Crystal & System & Functional & Remark & Change in apparent activation energy relative to the clean surface, both measured from the gas phase [eV] \\
\hline
the reaction BH3* → BH2* + H* on Ru(0001) precovered with 3.1 Me-amd per nm² & 1.59 nm² cell, Me-amd: N,N'-dimethylacetamidinate & RPBE//rev-vdW-DF2 & the clean surface's cell may differ in width & 0.49 \\
CH3CH(CH3)OH* dissociation to CH3CH(CH2)OH* and H* on the Rh(111) surface with 1.9 preadsorbed EtCp ligands per nm² & supercell area of 1.57 nm² & optB88-vdW//rev-vdW-DF2 & the same calculation in rev-vdW-DF2 missed its lab check on clean surfaces' barriers; it binds differently on the clean surface; the clean surface's cell may differ in width & 0.18 \\